{"formula": "monoclinic HfO2", "sg": "P21/c", "case": "pair made of nitrogen incorporated on the oxygen sublattice and scandium incorporated on the hafnium sublattice, charge -1, spin 1/2, on the O site with 4 Hf at a mean 2.20 Å, about C1 symmetry, nucleus: O with 3 Hf at 2.04 to 2.16 Å, 2.78 Å from the atom with the most spin", "xc": "PBEsol on HSE06 geometries", "remark": "this charge is never the stable one", "isotropic ¹⁷O hyperfine coupling a [MHz]": -6.67, "axial ¹⁷O hyperfine coupling b (A∥ = a + 2b) [MHz]": -7.00, "quadrupole coupling eQVzz/h of ¹⁷O [MHz]": -0.53, "net spin on the atom (in its Voronoi cell) [electrons]": 0.044}
{"formula": "reaction Al(N(CH3)2)2(Cp)* → Al(N(CH3)2)(Cp)* + N(CH3)2* on Al/Cu-terminated θ-CuAl2(101)", "xc": "harmonic transition-state theory on RPBE//rev-vdW-DF2", "remark": "the surface itself rearranges", "log10 of the forward rate constant in s⁻¹ (200 °C)": 10.6, "log10 of the forward rate constant in s⁻¹ (300 °C)": 11.1, "log10 of the forward rate constant in s⁻¹ (400 °C)": 11.5}
{"formula": "Q³ α-cristobalite SiO2(101) surface (4.9 SiOH nm⁻²)", "case": "band of the antisymmetric Si-C stretch of CH3 bonded to Si (mixed with the motion of the slab's own bonds; rock of CH3 bonded to Si; 2 modes per cell) at the reacting site before the step O-SiMe3* + SiCl4 → O-SiCl3* + SiMe3Cl (earlier: SiMe3(NMe2) binds at O-H and loses NMe2 as HNMe2), supercell cross-section 1.6 nm²", "xc": "r2SCAN+rVV10", "remark": "less sure, as it couples to atoms that were held", "share of the named motion in the band [%]": 27}
{"formula": "Ru atom dissolved interstitially in amorphous TeO2", "case": "q = +1, midgap Fermi level, mean over the most stable site in each supercell", "xc": "HSE06 on r2SCAN geometries", "remark": "not checked against measurements; a learned potential made the glass", "solution energy (against a free Ru atom) [eV]": -4.73}